Calculated properties

## Pt3PdSi4 in Pm, -1% biaxial strain in the (010) plane
DFT (PBEsol) results
longest distance from Pd to its first shell of neighbours: 2.878 Å
strain normal to the (010) plane: 1.308 %

## Cu4PdNiSn2 in Pmm2, orthorhombic
DFT (PBEsol) results
longest distance from Pd to its first shell of neighbours: 2.861 Å

## Ag2PdO2 in Immm, at 8 GPa
DFT (PBE) results
longest distance from Pd to its first shell of neighbours: 2.046 Å
change in volume: -7.660 %

## HfPdSi in Pnma, at 10 GPa
DFT (PBE) results
longest distance from Pd to its first shell of neighbours: 3.073 Å
change in volume: -5.158 %

## PdNi7 in P2/m, +1.5% biaxial strain in the (001) plane
DFT (PBEsol) results
longest distance from Pd to its first shell of neighbours: 2.555 Å
strain normal to the (001) plane: -0.986 %

## Pd2GeSi in Pmc21, -1% uniaxial strain along [001]
DFT (PBEsol) results
longest distance from Pd to its first shell of neighbours: 2.915 Å
mean transverse strain: 0.334 %

## Fe2PtPd3Ni2 in Amm2, orthorhombic, +1.2% uniaxial strain along [010]
DFT (PBEsol) results
longest distance from Pd to its first shell of neighbours: 2.774 Å
mean transverse strain: -0.464 %

## FeCoPdNi in Pmmm
DFT (PBEsol) results
longest distance from Pd to its first shell of neighbours: 2.573 Å